Calculated properties

potassium rubidium thallium iodide (KRb2Tl3I6) (space group C2/m) by hybrid DFT (HSE06) -> formation energy -1.25 eV/atom
TiSiC2 (space group P3m1) by DFT (PBEsol) -> formation energy -0.09 eV/atom
TiSiO4 (space group Pmmm) by revTPSS -> formation energy -2.78 eV/atom
Pd-Pb compound PdPb2 (space group I4/mcm) by SG4 (remark: doubtful: it includes the strain energy of another functional's geometry) -> formation energy -0.21 eV/atom
thallium indium gallium carbide (TlIn3Ga4C6) (space group Pm) by PET-MAD-S 1.6 (machine-learned potential) -> formation energy 0.82 eV/atom
Ba3Na3AsSb2 (space group P-62m) by PET-OMat-S (machine-learned potential) -> formation energy -0.84 eV/atom
GaKPH (space group P3m1) by DFT (r2SCAN) -> formation energy -0.50 eV/atom
GaAl3Na4P4H4 (space group Cm) by DFT (r2SCAN) -> formation energy -0.56 eV/atom